DFT results

HSE06 + Boltzmann transport with a constant mean free path run on AlNiLu in P-62m, r²SCAN geometry (remark: not checked against measurements) finished: three-axis-averaged transverse orbital Δρ/ρ(0) at Bℓ = 100 T nm (ℓ the mean free path) = 2.3 %, three-axis-averaged transverse orbital Δρ/ρ(0) at Bℓ = 1000 T nm (ℓ the mean free path) = 52 %, longitudinal orbital MR (three-axis average, field × mean free path = 100 T nm) = 1.2 %, longitudinal orbital MR (three-axis average, field × mean free path = 1000 T nm) = 23 %
LAK + Boltzmann transport with a constant mean free path run on SnAgSc in P-62m, r²SCAN geometry (remark: not checked against measurements) finished: three-axis-averaged transverse orbital Δρ/ρ(0) at Bℓ = 100 T nm (ℓ the mean free path) = 1.5 %, three-axis-averaged transverse orbital Δρ/ρ(0) at Bℓ = 1000 T nm (ℓ the mean free path) = 67 %, longitudinal orbital MR (three-axis average, field × mean free path = 100 T nm) = 0.49 %, longitudinal orbital MR (three-axis average, field × mean free path = 1000 T nm) = 12 %
PBEsol + Boltzmann transport with a constant mean free path run on CuNi2Ti in Pmmn, r2SCAN cell and atomic positions, with b > c > a (remark: not checked against measurements) finished: three-axis-averaged transverse orbital Δρ/ρ(0) at Bℓ = 100 T nm (ℓ the mean free path) = 0.69 %, three-axis-averaged transverse orbital Δρ/ρ(0) at Bℓ = 1000 T nm (ℓ the mean free path) = 27 %, longitudinal orbital MR (three-axis average, field × mean free path = 100 T nm) = 0.30 %, longitudinal orbital MR (three-axis average, field × mean free path = 1000 T nm) = 7.9 %
LAK + Boltzmann transport with a constant mean free path run on Ga2Pt2Ba in P2_1/c, r2SCAN-relaxed structure, b < c < a (remark: not checked against measurements) finished: three-axis-averaged transverse orbital Δρ/ρ(0) at Bℓ = 100 T nm (ℓ the mean free path) = 2.8 %, three-axis-averaged transverse orbital Δρ/ρ(0) at Bℓ = 1000 T nm (ℓ the mean free path) = 74 %, longitudinal orbital MR (three-axis average, field × mean free path = 100 T nm) = 1.3 %, longitudinal orbital MR (three-axis average, field × mean free path = 1000 T nm) = 25 %
PBEsol + Boltzmann transport with a constant mean free path run on NiCaGe in P4/nmm, r²SCAN geometry (remark: not checked against measurements) finished: three-axis-averaged transverse orbital Δρ/ρ(0) at Bℓ = 100 T nm (ℓ the mean free path) = 1.3 %, three-axis-averaged transverse orbital Δρ/ρ(0) at Bℓ = 1000 T nm (ℓ the mean free path) = 35 %, longitudinal orbital MR (three-axis average, field × mean free path = 100 T nm) = 0.65 %, longitudinal orbital MR (three-axis average, field × mean free path = 1000 T nm) = 15 %
PBEsol + Boltzmann transport with a constant mean free path run on NbSe3 (niobium triselenide) in P2_1/m, r2SCAN-optimized geometry with lattice parameters b < a < c (remark: not checked against measurements; without dispersion, so weakly bound layers or chains may lie too far apart) finished: three-axis-averaged transverse orbital Δρ/ρ(0) at Bℓ = 100 T nm (ℓ the mean free path) = 2.9 %, three-axis-averaged transverse orbital Δρ/ρ(0) at Bℓ = 1000 T nm (ℓ the mean free path) = 160 %, longitudinal orbital MR (three-axis average, field × mean free path = 100 T nm) = 1.2 %, longitudinal orbital MR (three-axis average, field × mean free path = 1000 T nm) = 25 %
r2SCAN + Boltzmann transport with a constant mean free path run on kingstonite (Rh3S4), after r2SCAN structural relaxation, unit cell with c < a < b (remark: not checked against measurements) finished: three-axis-averaged transverse orbital Δρ/ρ(0) at Bℓ = 100 T nm (ℓ the mean free path) = 0.86 %, three-axis-averaged transverse orbital Δρ/ρ(0) at Bℓ = 1000 T nm (ℓ the mean free path) = 29 %, longitudinal orbital MR (three-axis average, field × mean free path = 100 T nm) = 0.47 %, longitudinal orbital MR (three-axis average, field × mean free path = 1000 T nm) = 20 %
r2SCAN + Boltzmann transport with a constant mean free path run on Ga2La in P6/mmm, r²SCAN geometry (remark: not checked against measurements; the lattice has imaginary phonons at 295 K in one or more functionals) finished: three-axis-averaged transverse orbital Δρ/ρ(0) at Bℓ = 100 T nm (ℓ the mean free path) = 0.66 %, three-axis-averaged transverse orbital Δρ/ρ(0) at Bℓ = 1000 T nm (ℓ the mean free path) = 25 %, longitudinal orbital MR (three-axis average, field × mean free path = 100 T nm) = 0.22 %, longitudinal orbital MR (three-axis average, field × mean free path = 1000 T nm) = 12 %
HSE06 + Boltzmann transport with a constant mean free path run on Sn2Li5 in R-3m, r²SCAN geometry (remark: not checked against measurements) finished: three-axis-averaged transverse orbital Δρ/ρ(0) at Bℓ = 100 T nm (ℓ the mean free path) = 0.45 %, three-axis-averaged transverse orbital Δρ/ρ(0) at Bℓ = 1000 T nm (ℓ the mean free path) = 18 %, longitudinal orbital MR (three-axis average, field × mean free path = 100 T nm) = 0.34 %, longitudinal orbital MR (three-axis average, field × mean free path = 1000 T nm) = 15 %
HSE06 + Boltzmann transport with a constant mean free path run on pyrite-type osmium dioxide, r²SCAN geometry (remark: not checked against measurements) finished: three-axis-averaged transverse orbital Δρ/ρ(0) at Bℓ = 100 T nm (ℓ the mean free path) = 1.1 %, three-axis-averaged transverse orbital Δρ/ρ(0) at Bℓ = 1000 T nm (ℓ the mean free path) = 44 %, longitudinal orbital MR (three-axis average, field × mean free path = 100 T nm) = 0.76 %, longitudinal orbital MR (three-axis average, field × mean free path = 1000 T nm) = 21 %
r2SCAN + Boltzmann transport with a constant mean free path run on CrB-type YGe, after r2SCAN structural relaxation, unit cell with c < a < b (remark: not checked against measurements) finished: three-axis-averaged transverse orbital Δρ/ρ(0) at Bℓ = 100 T nm (ℓ the mean free path) = 0.75 %, three-axis-averaged transverse orbital Δρ/ρ(0) at Bℓ = 1000 T nm (ℓ the mean free path) = 30 %, longitudinal orbital MR (three-axis average, field × mean free path = 100 T nm) = 0.42 %, longitudinal orbital MR (three-axis average, field × mean free path = 1000 T nm) = 18 %
LAK + Boltzmann transport with a constant mean free path run on Y3Cu4Si4 in Immm, r2SCAN structure, axes a < b < c (remark: not checked against measurements) finished: three-axis-averaged transverse orbital Δρ/ρ(0) at Bℓ = 100 T nm (ℓ the mean free path) = 1.3 %, three-axis-averaged transverse orbital Δρ/ρ(0) at Bℓ = 1000 T nm (ℓ the mean free path) = 36 %, longitudinal orbital MR (three-axis average, field × mean free path = 100 T nm) = 0.48 %, longitudinal orbital MR (three-axis average, field × mean free path = 1000 T nm) = 9.7 %
r2SCAN + Boltzmann transport with a constant mean free path run on Ni4Nb5P4 in I4/m, r²SCAN geometry (remark: not checked against measurements) finished: three-axis-averaged transverse orbital Δρ/ρ(0) at Bℓ = 100 T nm (ℓ the mean free path) = 2.6 %, three-axis-averaged transverse orbital Δρ/ρ(0) at Bℓ = 1000 T nm (ℓ the mean free path) = 64 %, longitudinal orbital MR (three-axis average, field × mean free path = 100 T nm) = 1.3 %, longitudinal orbital MR (three-axis average, field × mean free path = 1000 T nm) = 24 %
PBEsol + Boltzmann transport with a constant mean free path run on Pd4Ca4Si3 in C2/c, r2SCAN-relaxed structure, b < c < a (remark: not checked against measurements) finished: three-axis-averaged transverse orbital Δρ/ρ(0) at Bℓ = 100 T nm (ℓ the mean free path) = 5.4 %, three-axis-averaged transverse orbital Δρ/ρ(0) at Bℓ = 1000 T nm (ℓ the mean free path) = 120 %, longitudinal orbital MR (three-axis average, field × mean free path = 100 T nm) = 3.1 %, longitudinal orbital MR (three-axis average, field × mean free path = 1000 T nm) = 49 %
HSE06 + Boltzmann transport with a constant mean free path run on ZrBr (zirconium monobromide) in R-3m, r²SCAN geometry (remark: not checked against measurements; without dispersion, so weakly bound layers or chains may lie too far apart; its Fermi surface is small, so slight doping could change this greatly; it has a gap, or nearly one, in some functional, so may be no metal) finished: three-axis-averaged transverse orbital Δρ/ρ(0) at Bℓ = 100 T nm (ℓ the mean free path) = 1.6 %, three-axis-averaged transverse orbital Δρ/ρ(0) at Bℓ = 1000 T nm (ℓ the mean free path) = 93 %, longitudinal orbital MR (three-axis average, field × mean free path = 100 T nm) = 0.29 %, longitudinal orbital MR (three-axis average, field × mean free path = 1000 T nm) = 2.2 %
PBEsol + Boltzmann transport with a constant mean free path run on IrMg3 in P6_3/mmc, r²SCAN geometry (remark: not checked against measurements) finished: three-axis-averaged transverse orbital Δρ/ρ(0) at Bℓ = 100 T nm (ℓ the mean free path) = 1.1 %, three-axis-averaged transverse orbital Δρ/ρ(0) at Bℓ = 1000 T nm (ℓ the mean free path) = 29 %, longitudinal orbital MR (three-axis average, field × mean free path = 100 T nm) = 0.74 %, longitudinal orbital MR (three-axis average, field × mean free path = 1000 T nm) = 14 %
HSE06 + Boltzmann transport with a constant mean free path run on Pb3Sr2 in P4/mbm, r²SCAN geometry (remark: not checked against measurements) finished: three-axis-averaged transverse orbital Δρ/ρ(0) at Bℓ = 100 T nm (ℓ the mean free path) = 2.6 %, three-axis-averaged transverse orbital Δρ/ρ(0) at Bℓ = 1000 T nm (ℓ the mean free path) = 43 %, longitudinal orbital MR (three-axis average, field × mean free path = 100 T nm) = 1.2 %, longitudinal orbital MR (three-axis average, field × mean free path = 1000 T nm) = 17 %
r2SCAN + Boltzmann transport with a constant mean free path run on half-Heusler NiMgSb, r²SCAN geometry (remark: not checked against measurements) finished: three-axis-averaged transverse orbital Δρ/ρ(0) at Bℓ = 100 T nm (ℓ the mean free path) = 0.62 %, three-axis-averaged transverse orbital Δρ/ρ(0) at Bℓ = 1000 T nm (ℓ the mean free path) = 19 %, longitudinal orbital MR (three-axis average, field × mean free path = 100 T nm) = 0.67 %, longitudinal orbital MR (three-axis average, field × mean free path = 1000 T nm) = 17 %
HSE06 + Boltzmann transport with a constant mean free path run on Y2Ni12P7 in P-6, r2SCAN structure (remark: not checked against measurements) finished: three-axis-averaged transverse orbital Δρ/ρ(0) at Bℓ = 100 T nm (ℓ the mean free path) = 1.6 %, three-axis-averaged transverse orbital Δρ/ρ(0) at Bℓ = 1000 T nm (ℓ the mean free path) = 60 %, longitudinal orbital MR (three-axis average, field × mean free path = 100 T nm) = 0.88 %, longitudinal orbital MR (three-axis average, field × mean free path = 1000 T nm) = 20 %
r2SCAN + Boltzmann transport with a constant mean free path run on PdLi2 in P6/mmm, r²SCAN geometry (remark: not checked against measurements; the lattice has imaginary phonons at 295 K in one or more functionals) finished: three-axis-averaged transverse orbital Δρ/ρ(0) at Bℓ = 100 T nm (ℓ the mean free path) = 0.35 %, three-axis-averaged transverse orbital Δρ/ρ(0) at Bℓ = 1000 T nm (ℓ the mean free path) = 17 %, longitudinal orbital MR (three-axis average, field × mean free path = 100 T nm) = 0.15 %, longitudinal orbital MR (three-axis average, field × mean free path = 1000 T nm) = 6.8 %
HSE06 + Boltzmann transport with a constant mean free path run on body-centered cubic tungsten, r²SCAN geometry (remark: not checked against measurements) finished: three-axis-averaged transverse orbital Δρ/ρ(0) at Bℓ = 100 T nm (ℓ the mean free path) = 0.98 %, three-axis-averaged transverse orbital Δρ/ρ(0) at Bℓ = 1000 T nm (ℓ the mean free path) = 32 %, longitudinal orbital MR (three-axis average, field × mean free path = 100 T nm) = 0.041 %, longitudinal orbital MR (three-axis average, field × mean free path = 1000 T nm) = 0.61 %
HSE06 + Boltzmann transport with a constant mean free path run on HfMo2 in Fd-3m, r2SCAN structure (remark: not checked against measurements) finished: three-axis-averaged transverse orbital Δρ/ρ(0) at Bℓ = 100 T nm (ℓ the mean free path) = 0.53 %, three-axis-averaged transverse orbital Δρ/ρ(0) at Bℓ = 1000 T nm (ℓ the mean free path) = 24 %, longitudinal orbital MR (three-axis average, field × mean free path = 100 T nm) = 0.10 %, longitudinal orbital MR (three-axis average, field × mean free path = 1000 T nm) = 3.5 %
r2SCAN + Boltzmann transport with a constant mean free path run on PdTeI in P4_2/mmc, r²SCAN geometry (remark: not checked against measurements; without dispersion, so weakly bound layers or chains may lie too far apart) finished: three-axis-averaged transverse orbital Δρ/ρ(0) at Bℓ = 100 T nm (ℓ the mean free path) = 1.1 %, three-axis-averaged transverse orbital Δρ/ρ(0) at Bℓ = 1000 T nm (ℓ the mean free path) = 40 %, longitudinal orbital MR (three-axis average, field × mean free path = 100 T nm) = 0.72 %, longitudinal orbital MR (three-axis average, field × mean free path = 1000 T nm) = 15 %
HSE06 + Boltzmann transport with a constant mean free path run on ZrCu4Ag in F-43m, r2SCAN structure (remark: not checked against measurements) finished: three-axis-averaged transverse orbital Δρ/ρ(0) at Bℓ = 100 T nm (ℓ the mean free path) = 0.76 %, three-axis-averaged transverse orbital Δρ/ρ(0) at Bℓ = 1000 T nm (ℓ the mean free path) = 27 %, longitudinal orbital MR (three-axis average, field × mean free path = 100 T nm) = 0.54 %, longitudinal orbital MR (three-axis average, field × mean free path = 1000 T nm) = 14 %
r2SCAN with spin–orbit coupling + Boltzmann transport with a constant mean free path run on Pt5MgAs in P4/mmm, r²SCAN geometry (remark: not checked against measurements) finished: three-axis-averaged transverse orbital Δρ/ρ(0) at Bℓ = 100 T nm (ℓ the mean free path) = 1.1 %, three-axis-averaged transverse orbital Δρ/ρ(0) at Bℓ = 1000 T nm (ℓ the mean free path) = 27 %, longitudinal orbital MR (three-axis average, field × mean free path = 100 T nm) = 0.29 %, longitudinal orbital MR (three-axis average, field × mean free path = 1000 T nm) = 10 %
PBEsol + Boltzmann transport with a constant mean free path run on Au5Ba in P6/mmm, r²SCAN geometry (remark: not checked against measurements) finished: three-axis-averaged transverse orbital Δρ/ρ(0) at Bℓ = 100 T nm (ℓ the mean free path) = 3.4 %, three-axis-averaged transverse orbital Δρ/ρ(0) at Bℓ = 1000 T nm (ℓ the mean free path) = 70 %, longitudinal orbital MR (three-axis average, field × mean free path = 100 T nm) = 1.8 %, longitudinal orbital MR (three-axis average, field × mean free path = 1000 T nm) = 29 %
PBEsol + Boltzmann transport with a constant mean free path run on Al2Mg in I4_1/amd, r²SCAN geometry (remark: not checked against measurements) finished: three-axis-averaged transverse orbital Δρ/ρ(0) at Bℓ = 100 T nm (ℓ the mean free path) = 8.1 %, three-axis-averaged transverse orbital Δρ/ρ(0) at Bℓ = 1000 T nm (ℓ the mean free path) = 120 %, longitudinal orbital MR (three-axis average, field × mean free path = 100 T nm) = 4.8 %, longitudinal orbital MR (three-axis average, field × mean free path = 1000 T nm) = 51 %
HSE06 + Boltzmann transport with a constant mean free path run on BiAg2O3 in Pnna, r2SCAN-relaxed structure, a < b < c (remark: not checked against measurements; its Fermi surface is small, so slight doping could change this greatly) finished: three-axis-averaged transverse orbital Δρ/ρ(0) at Bℓ = 100 T nm (ℓ the mean free path) = 8.8 %, three-axis-averaged transverse orbital Δρ/ρ(0) at Bℓ = 1000 T nm (ℓ the mean free path) = 230 %, longitudinal orbital MR (three-axis average, field × mean free path = 100 T nm) = 5.5 %, longitudinal orbital MR (three-axis average, field × mean free path = 1000 T nm) = 48 %
HSE06 + Boltzmann transport with a constant mean free path run on SnPd5P in P4/mmm, r²SCAN geometry (remark: not checked against measurements) finished: three-axis-averaged transverse orbital Δρ/ρ(0) at Bℓ = 100 T nm (ℓ the mean free path) = 0.93 %, three-axis-averaged transverse orbital Δρ/ρ(0) at Bℓ = 1000 T nm (ℓ the mean free path) = 35 %, longitudinal orbital MR (three-axis average, field × mean free path = 100 T nm) = 0.57 %, longitudinal orbital MR (three-axis average, field × mean free path = 1000 T nm) = 16 %
HSE06 + Boltzmann transport with a constant mean free path run on In3S4 in Fd-3m, r2SCAN structure (remark: not checked against measurements) finished: three-axis-averaged transverse orbital Δρ/ρ(0) at Bℓ = 100 T nm (ℓ the mean free path) = 0.27 %, three-axis-averaged transverse orbital Δρ/ρ(0) at Bℓ = 1000 T nm (ℓ the mean free path) = 12 %, longitudinal orbital MR (three-axis average, field × mean free path = 100 T nm) = 0.25 %, longitudinal orbital MR (three-axis average, field × mean free path = 1000 T nm) = 9.1 %
LAK + Boltzmann transport with a constant mean free path run on AuScSi in P-6m2, r²SCAN geometry (remark: not checked against measurements) finished: three-axis-averaged transverse orbital Δρ/ρ(0) at Bℓ = 100 T nm (ℓ the mean free path) = 1.1 %, three-axis-averaged transverse orbital Δρ/ρ(0) at Bℓ = 1000 T nm (ℓ the mean free path) = 85 %, longitudinal orbital MR (three-axis average, field × mean free path = 100 T nm) = 0.086 %, longitudinal orbital MR (three-axis average, field × mean free path = 1000 T nm) = 2.0 %
r2SCAN + Boltzmann transport with a constant mean free path run on ZrPtSi in Pnma, r2SCAN structure, axes b < a < c (remark: not checked against measurements) finished: three-axis-averaged transverse orbital Δρ/ρ(0) at Bℓ = 100 T nm (ℓ the mean free path) = 4.1 %, three-axis-averaged transverse orbital Δρ/ρ(0) at Bℓ = 1000 T nm (ℓ the mean free path) = 150 %, longitudinal orbital MR (three-axis average, field × mean free path = 100 T nm) = 1.1 %, longitudinal orbital MR (three-axis average, field × mean free path = 1000 T nm) = 17 %